First-principles data

[r²SCAN] cubic SrNiGe in P213, No. 198: permittivity at 633 nm (ε1) = -1.1, permittivity at 633 nm (ε2) = 20
[r2SCAN+rVV10] monoclinic C10S2Cl6 in Pc, No. 7: formation energy = -0.01 eV/atom
[r²SCAN] orthorhombic Ni2GeTe in Pmmn, No. 59: interband ε2 (0.5 eV) = 110, interband ε2 (0.75 eV) = 67, interband ε2 (1 eV) = 42, interband ε2 (1.25 eV) = 32, interband ε2 (1.5 eV) = 23, interband ε2 (2 eV) = 14
[r²SCAN] monoclinic Ba2Al2Ge3 in C2/m, No. 12: mean Bader charge (Ba) = 1.24 e, mean Bader charge (Al) = 1.50 e, mean Bader charge (Ge) = -1.83 e